Calculations on the titanium copper oxide Ti$_{4}$CuO$_{2}$ (Cmcm) with r2SCAN meta-GGA yield a crystallographic density D$_{x}$ of 5.69 g/cm³, a formation energy ΔE$_{cp}$ relative to the most competing phases of 50 meV/atom, a cohesive energy of the solid of 5.71 eV atom⁻¹ and a N(E$_{F}$) of 0.55 per eV per atom.
With r²SCAN+rVV10, we obtain for the cesium yttrium nitride CsY$_{30}$N$_{30}$ (C2/m) a crystallographic density D$_{x}$ of 5.80 g/cm³, a formation energy ΔE$_{cp}$ relative to the most competing phases of 69 meV/atom, a cohesive energy of the solid of 6.44 eV atom⁻¹ and a N(E$_{F}$) of 0.08 per eV per atom.
With DFT (PBEsol), we obtain for VSn$_{3}$ intermetallic (P4$_{2}$/mnm) a crystallographic density D$_{x}$ of 7.46 g/cm³, a formation energy ΔE$_{cp}$ relative to the most competing phases of 38 meV/atom and a N(E$_{F}$) of 0.62 per eV per atom.
Calculations on the calcium iridium nitride Ca$_{3}$IrN (Pnma) with r2SCAN meta-GGA yield a crystallographic density D$_{x}$ of 5.25 g/cm³, a formation energy ΔE$_{cp}$ relative to the most competing phases of 176 meV/atom and a cohesive energy of the solid of 4.18 eV atom⁻¹.